First-principles data

| Compound | Symmetry | System | Theory | Remark | Energy relative to the P4/mmm (form 1) structure [meV/atom] |
|---|---|---|---|---|---|
| cubic double perovskite TaAlSr2O6 | - | - | SevenNet-l3i5 (machine-learned potential) | - | -46.51 |
| BiAgSr2 | P4/mmm | P4/mmm starting geometry (form 2) | HSE12s | doubtful: it includes the strain energy of another functional's geometry | -73.42 |